Simulation summary

CaLa₃Ti₄O₁₂ in Pm, S_{O} (site 7 of 8), 1 in every 24 substituted / r²SCAN+D3(BJ)-ATM / density of states within about 0.4 eV of the Fermi level 0.389 states/eV per atom